Computed values

Calculations on Ga₄N₃P (I-42m) with PBEsol on HSE06 bands + spin-orbit coupling yield an electron mobility at 300 K (mean over directions) of 1966 cm²/(V s), an electron mobility at 300 K (in the basal plane) of 1847 cm²/(V s) and an electron mobility at 300 K (along c) of 2202 cm²/(V s).